Calculated properties

Formula & Symmetry & Case & Functional & Theoretical min. direct gap [eV] \\
\hline
Zn4O3S & I-42m & at 12 GPa & HSE06 hybrid DFT & 2.529 \\
tetragonal Cd1 K2 S4 Sn1 & I-42m, #121 & external pressure of 1.5 GPa & DFT-LDA & 2.150 \\